When BaSiP2O8 in C2/m, No. 12 is calculated with BEEF-vdW, the electron effective mass is 0.51 m0.